Crystal & System & Theory & Remark & Result \\
\hline
reaction Ru(CH2CHCHCH)(PhEt)* → Ru(PhEt)* + CH2CHCHCH* on Ru(10-15) & PhEt: ethylbenzene & harmonic transition-state theory on r2SCAN+rVV10//rev-vdW-DF2 & the same calculation in rev-vdW-DF2 missed its lab check on barriers & log₁₀ of the forward rate constant k$_{f}$ (s⁻¹) at 200 °C 8.0; log₁₀ of the forward rate constant k$_{f}$ (s⁻¹) at 300 °C 8.9; log₁₀ of the forward rate constant k$_{f}$ (s⁻¹) at 400 °C 9.6; common logarithm of the rate constant of the back reaction in s⁻¹ per site, at 300 °C and unit coverages 6.9 \\
scission of surface-bound Ir(CH$_{2}$CHCH$_{2}$)$_{2}$ into surface-bound Ir(CH$_{2}$CHCH$_{2}$) and CH$_{2}$CHCH$_{2}$ on Ir(111) & - & harmonic transition-state theory on optB88-vdW//rev-vdW-DF2 & the same calculation in rev-vdW-DF2 missed its lab check on barriers; the saddle is mainly another motion than the bond's breaking & log₁₀ of the forward rate constant k$_{f}$ (s⁻¹) at 200 °C 7.0; log₁₀ of the forward rate constant k$_{f}$ (s⁻¹) at 300 °C 8.0; log₁₀ of the forward rate constant k$_{f}$ (s⁻¹) at 400 °C 8.8; common logarithm of the rate constant of the back reaction in s⁻¹ per site, at 300 °C and unit coverages 5.3 \\
scission of surface-bound CH$_{3}$CH into surface-bound CH$_{3}$ and CH on Rh(211) & - & harmonic transition-state theory on optB88-vdW//rev-vdW-DF2 & the same calculation in rev-vdW-DF2 missed its lab check on barriers & log₁₀ of the forward rate constant k$_{f}$ (s⁻¹) at 200 °C 2.4; log₁₀ of the forward rate constant k$_{f}$ (s⁻¹) at 300 °C 4.2; log₁₀ of the forward rate constant k$_{f}$ (s⁻¹) at 400 °C 5.5; common logarithm of the rate constant of the back reaction in s⁻¹ per site, at 300 °C and unit coverages 1.5 \\
reaction Hf(N(CH3)2)(NH2)* → Hf(N(CH3)2)* + NH2* on Hf/N-terminated HfN(100) & - & harmonic transition-state theory on optB88-vdW//rev-vdW-DF2 & the same calculation in rev-vdW-DF2 missed its lab check on barriers; the program warned about an electronic state & log₁₀ of the forward rate constant k$_{f}$ (s⁻¹) at 200 °C -1.7; log₁₀ of the forward rate constant k$_{f}$ (s⁻¹) at 300 °C 0.8; log₁₀ of the forward rate constant k$_{f}$ (s⁻¹) at 400 °C 2.6; common logarithm of the rate constant of the back reaction in s⁻¹ per site, at 300 °C and unit coverages 12.9 \\
(CH$_{3}$)$_{3}$CNH$_{2}$(ads) → (CH$_{3}$)$_{3}$CNH(ads) + H(ads) on ε-TaN(10$\bar{1}$1) (N termination) & - & harmonic transition-state theory on rev-vdW-DF2 & this method missed its lab check on barriers & log₁₀ of the forward rate constant k$_{f}$ (s⁻¹) at 200 °C 6.1; log₁₀ of the forward rate constant k$_{f}$ (s⁻¹) at 300 °C 7.3; log₁₀ of the forward rate constant k$_{f}$ (s⁻¹) at 400 °C 8.2; common logarithm of the rate constant of the back reaction in s⁻¹ per site, at 300 °C and unit coverages -3.1; base-10 logarithm of the reactive sticking coefficient at 300 °C 0.0 \\
scission of surface-bound CH$_{3}$N(C)CH$_{2}$CCH into surface-bound CH$_{3}$N(C)CH$_{2}$C and CH on Ni(111) & - & harmonic transition-state theory on r2SCAN+rVV10//rev-vdW-DF2 & the same calculation in rev-vdW-DF2 missed its lab check on barriers & log₁₀ of the forward rate constant k$_{f}$ (s⁻¹) at 200 °C -0.1; log₁₀ of the forward rate constant k$_{f}$ (s⁻¹) at 300 °C 2.2; log₁₀ of the forward rate constant k$_{f}$ (s⁻¹) at 400 °C 3.8; common logarithm of the rate constant of the back reaction in s⁻¹ per site, at 300 °C and unit coverages 7.2 \\
reaction Mo(cyclo[CCHCHCHCH])(Cp)* → Mo(Cp)* + cyclo[CCHCHCHCH]* on Mo(110) & - & harmonic transition-state theory on RPBE//rev-vdW-DF2 & - & log₁₀ of the forward rate constant k$_{f}$ (s⁻¹) at 200 °C 4.6; log₁₀ of the forward rate constant k$_{f}$ (s⁻¹) at 300 °C 6.0; log₁₀ of the forward rate constant k$_{f}$ (s⁻¹) at 400 °C 7.0; common logarithm of the rate constant of the back reaction in s⁻¹ per site, at 300 °C and unit coverages 10.9 \\
the reaction SiCl2* → SiCl* + Cl* on Si-terminated PtSi(011) (axes b < a < c) & - & harmonic transition-state theory on optB88-vdW//rev-vdW-DF2 & the same calculation in rev-vdW-DF2 missed its lab check on barriers & log₁₀ of the forward rate constant k$_{f}$ (s⁻¹) at 200 °C 8.5; log₁₀ of the forward rate constant k$_{f}$ (s⁻¹) at 300 °C 9.2; log₁₀ of the forward rate constant k$_{f}$ (s⁻¹) at 400 °C 9.8; common logarithm of the rate constant of the back reaction in s⁻¹ per site, at 300 °C and unit coverages 5.3; base-10 logarithm of the reactive sticking coefficient at 300 °C 0.0 \\